Calculated properties

According to LAK, NaBiTi2O6 (space group C2/c) (remark: doubtful: it includes the strain energy of another functional's geometry) has a formation energy of -2.66 eV per atom. According to DFT-r2SCAN, Tl2SnSeTe (space group #11) has a density of 7.029 g/cm³, a mean distance to the nearest neighbour of 2.906 Å, a lattice constant a of 9.077 Å, a lattice constant b of 4.460 Å, a lattice constant c of 9.567 Å and a β of the conventional cell of 116.4 °. At the DFT (LDA) level, CrMn3Ni2 (space group #38) (at 12 GPa) shows a calculated band gap of 0.00 eV. According to DFT-r2SCAN, Cs3PSeS2 (space group #8) (Cm order with 33% unlike pairs) has a calculated band gap of 2.47 eV. According to WC, CdCr2TiO6 (space group #146) has a hole mass (harmonic mean over directions) of 1.988 m_e and a largest spin moment on one atom of 2.563 μB. At the DFT-r2SCAN level, RhPt2AlGa (space group #65) (-1.2% biaxial strain in the (100) plane) shows a longest distance from Al to its first shell of neighbours of 2.580 Å and a strain normal to the (100) plane of 1.389 %. At the MACE-MPA-0 (machine-learned potential) level, Sc2Ti2Ni7Pd5 (space group #121) (+3% biaxial strain in the (001) plane) shows an energy relative to the unstrained cell of 16.66 meV/atom and a mean in-plane stress, positive in tension of 6.091 GPa. According to HSE06+BSE, BTe (space group #42) (+3.38% shear strain between [010] and [100]) has a refractive index at 589 nm with excitons of 3.337. At the DFT-PBEsol level, NaAlCr2O8 (space group #12) shows a formation energy of -2.13 eV per atom. At the RS-DDH level, C2H10N2O5 (space group #18) (+2.4% biaxial strain in the (100) plane, other dimensions held) shows a calculated smallest direct gap of 7.614 eV. At the r2SCAN-L level, CdGa2SnAs4 (space group #121) shows a volume of 25.7 Å³ per atom. At the r2SCAN+rVV10 level, Sn2PtSe6 (space group #12) (-1% biaxial strain in the (001) plane) shows an energy relative to the unstrained cell of 1.221 meV/atom and a mean in-plane stress, positive in tension of -0.776 GPa. At the rMS-RPBEl level, TaMoCr2C2 (space group #6) shows a density of states within about 0.2 eV of the Fermi level of 0.749 states/eV per atom. According to DFT-HSE06, ZrTi2SnS8 (space group #156) (remark: doubtful: it includes the strain energy of another functional's geometry) has a formation energy of -1.22 eV per atom. At the PBEsol+D3 level, Ga5AlN3P3 (space group P3m1) (on the lattice of Ga5AlN3As3) shows a density of states within about 0.4 eV of the Fermi level of 0.076 states/eV per atom. According to HLE17, KAuSe (space group #129) has a mean electron effective mass of 0.22 electron masses. According to DFT-HSE06, Al3GaO4 (space group #5) (-2% biaxial strain in the (001) plane) has a calculated smallest direct gap of 3.545 eV, a median energy of the optical transitions of 8.772 eV, an energy relative to the unstrained cell of 11.32 meV/atom and a mean in-plane stress, positive in tension of -6.991 GPa. At the rMS-RPBEl level, TiNiCo2 (space group #123) (at 7.5 GPa) shows a volume of 11.2 Å³ per atom. At the LAK level, VNi3 (space group #194) (on the lattice of NbNi3) shows a density of states within about 0.2 eV of the Fermi level of 0.845 states/eV per atom. According to DFT-r2SCAN, SiGe (space group I-4m2) has a density of 4.946 g/cm³, a mean distance to the nearest neighbour of 2.561 Å, a lattice constant a of 4.929 Å, a lattice constant c of 2.783 Å and a mean distance from the Ge site to its 6 nearest neighbours of 2.635 Å. According to SevenNet-l3i5 (machine-learned potential), NaHCl2 (space group #58) (+4.5% uniaxial strain along [010]) has an energy relative to the unstrained cell of 1.927 meV/atom and a uniaxial stress, positive in tension of 0.625 GPa. At the DFT-r2SCAN level, Sc4PtCu2Ga (space group #166) shows an elastic constant C33 of 192.2 GPa, an elastic constant C44 of 44.60 GPa, a Poisson's ratio (Hill average) of 0.308, a longitudinal speed of sound in a polycrystal of 4.979 km/s, a transverse speed of sound in a polycrystal of 2.621 km/s and an elastic Debye temperature of 335.6 K. According to rVV10, FePt2Pd (space group #47) has an elastic Debye temperature of 286.5 K. At the revTPSS level, PtN2O2 (space group #166) (remark: doubtful: it includes the strain energy of another functional's geometry) shows a formation energy of -0.19 eV per atom. According to DFT-PBEsol, Cu5Zn2Ga (space group I4/mmm) (+3.6% uniaxial strain along [110], other dimensions held) has a density of states within about 0.2 eV of the Fermi level of 0.289 states/eV per atom, an energy relative to the unstrained cell of 8.876 meV/atom and a uniaxial stress, positive in tension of 6.480 GPa. At the DFT-HSE06 level, normal spinel Mg2SnO4 shows a calculated band gap of 3.75 eV. At the DFT-HSE06 level, monoclinic WO3 (space group P21/c) (+1.5% shear strain between [010] and [001]) (remark: doubtful: the cells may differ in a second way, such as a distortion that only some of them made, so their differences needn't come from the stated change) shows a shear stress of 0.985 GPa. At the BEEF-vdW level, VTe2 (space group P63mc) (+2.25% biaxial strain in the (0001) plane) shows a density of states within about 0.2 eV of the Fermi level of 0.882 states/eV per atom, a spin polarisation near the Fermi level of 78.47 %, a largest spin moment on one atom of 1.419 μB, an energy relative to the unstrained cell of 5.601 meV/atom and a mean in-plane stress, positive in tension of 1.245 GPa. According to MACE-MPA-0 (machine-learned potential), Cs3SnSb3 (space group Cm) has a formation energy of -0.39 eV per atom. According to DFT-r2SCAN, InAl7N2P6 (space group #25) (+1.2% uniaxial strain along [010]) has a lattice constant a of 3.710 Å, a lattice constant b of 7.546 Å, a lattice constant c of 10.38 Å, a density of 2.957 g/cm³, a mean distance to the nearest neighbour of 2.177 Å and a shortest distance from Al to its first shell of neighbours of 1.990 Å. According to DFT-r2SCAN, InAlO3 (space group #161) (-2% biaxial strain in the (10-10) plane) has a static dielectric constant of 13.0. At the r2SCAN50 level, HfZrSeO5 (space group #6) (-0.5% uniaxial strain along [010]) shows a calculated band gap of 4.51 eV.